First-principles data

alpha-Zn3P2 (P42/nmc), Br at the P position (site 1 of 3), substitution level 1/16; DFT-HSE06; theoretical max. energy gap near E_F 0.882 eV; theoretical energy gap between occupied and unoccupied states 0.000 eV [lab value: undoped Zn3P2 (P42/nmc): band gap 1.5 eV]
Y2Pt3PdGa2 (P3m1), neutral Pt vacancy (next to 3 Ga, 4 Pt and 4 Y), calculated in a cell of 32 atoms; OFR2; average DOS within approximately ±0.4 eV of the Fermi level 0.506 states/eV per atom
Zr2TiCu (P4/mmm); PBEsol+SOC; theoretical band-gap energy 0.00 eV
Nb3W4Mo (P4mm); HSEsol; average DOS within approximately ±0.2 eV of the Fermi level 0.452 states/eV per atom
V7Rh (Im-3m), Pt at the Rh position, substitution level 1/4; DFT-r2SCAN; average DOS within approximately ±0.4 eV of the Fermi level 1.168 states/eV per atom
Pb7STe6 (C2/m); DFT (LDA); theoretical max. energy gap near E_F 0.429 eV; theoretical energy gap between occupied and unoccupied states 0.429 eV
4H-Ag (P63/mmc), substitutional Mg dopant (site 1 of 2), substitution level 1/48; DFT-PBEsol; average DOS within approximately ±0.4 eV of the Fermi level 0.264 states/eV per atom
Cu3Au-type Pt3In, Sn at the Pt position, substitution level 1/24; r2SCAN+rVV10+SOC; average DOS within approximately ±0.4 eV of the Fermi level 0.472 states/eV per atom
Nb5Ir4Zn (P4/mmm); DFT-r2SCAN; average DOS within approximately ±0.4 eV of the Fermi level 0.760 states/eV per atom
Ca2CuGa3Al4 (P-4m2), neutral Ga vacancy (5-fold site), 30-atom simulation cell, with respect to the elemental phases; N12 (remark: doubtful: it includes the strain energy of another functional's geometry); formation energy E_f 1.66 eV
cubic Laves phase NbCr2, Na at the Nb position, substitution level 1/8; PET-OMAD-S (machine-learned potential); ΔE_sub 3.51 eV
Pt2AgGa (P4/mmm); BLYP; average DOS within approximately ±0.4 eV of the Fermi level 0.255 states/eV per atom
Au15AgIn4 (P4/mmm), neutral In vacancy (site 2 of 2), 40-atom simulation cell, with respect to the elemental phases; DFT-PBEsol; formation energy E_f 0.91 eV
(0 0 1)-oriented Mg2Rh surface (Cmcm), 13.4 Å slab; DFT-PBEsol; specific surface energy 0.93 J m-2
AuCuF6 (R-3), Zn at the Au position, substitution level 1/4; LAK (remark: doubtful: a missing or small moment may come from starting with too little spin, or none); total spin magnetic moment of the cell 0.001 μ_B; highest spin moment of any atom 0.001 μ_B
Mg5MnS6 (C2/m), Bi at the Mn position, substitution level 1/4; DFT-r2SCAN (remark: doubtful); total spin magnetic moment of the cell 14 μ_B
InGa6Sb7 (P1), neutral Sb interstitial, 28-atom cell, from the pure elements; DFT-HSE06 (remark: doubtful: it includes the strain energy of another functional's geometry); formation energy E_f 3.64 eV
Mo2Co2Ni3Si8 (R3m), As at the Si position (site 6 of 8), substitution level 1/24; DFT-PBEsol; average DOS within approximately ±0.4 eV of the Fermi level 0.460 states/eV per atom
Ge2Si7C (R3m); PET-OMAD-S (machine-learned potential); elastic stiffness c44 45.44 GPa; ν_H 0.270; empirically predicted hardness H_V 7.580 GPa; polycrystalline longitudinal sound velocity 7.063 km/s; transverse elastic wave velocity in the polycrystal 3.965 km/s; elastic-constant Debye temperature T_D 497.6 K
NbPdSi (Pnma); DFT-PBEsol; V/N 14.8 Å³/atom
TiMo5IrAg (Pmm2), neutral Mo vacancy (site 1 of 3), calculated in a cell of 32 atoms; DFT-HSE06; average DOS within approximately ±0.4 eV of the Fermi level 0.719 states/eV per atom
TaVSi2AsP (P4mm); GAM; average DOS within approximately ±0.4 eV of the Fermi level 0.271 states/eV per atom; enthalpy of mixing ΔH_mix from the P4mm end members TaVSi2As2 and TaVSi2P2 51.67 meV/atom
SmB2C2 (P4/mbm); DFT-PBEsol; enthalpy of formation -0.45 eV atom⁻¹
SrAl4O7 (C2/c), P at the Al position (site 2 of 2), substitution level 1/16; DFT-HSE06; ΔE_sub 5.03 eV
CsRbLa2O4 (P-6m2); DFT (LDA) (remark: doubtful: it includes the strain energy of another functional's geometry); enthalpy of formation -2.79 eV atom⁻¹
Ni2AuInSb (P3m1), neutral Sb vacancy, calculated in a cell of 45 atoms; DFT-r2SCAN; average DOS within approximately ±0.4 eV of the Fermi level 0.479 states/eV per atom
Rb2SiF6 (Fm-3m), (110) surface, 5.9 Å film; DFT-r2SCAN; ionization energy 8.45 eV
(1 0 0)-oriented LaIrPtSi2 surface (P4/nmm), 4.2 Å slab; vdW-DF-cx; work function φ 3.80 eV
Zr2IrP (P-1), Ti at the Zr position (next to 3 Ir and 4 P), substitution level 1/16; optB88-vdW; average DOS within approximately ±0.4 eV of the Fermi level 0.705 states/eV per atom
Fe4Sb4Se3S (P1); DFT-PBEsol; enthalpy of formation -0.40 eV atom⁻¹
FePt5 (P4/mmm), (110) surface, 7.7 Å film; DFT-r2SCAN; work function φ 5.34 eV
NpO2F2 (R-3m), sheet, 1 layer; HISS; ionization energy 11.00 eV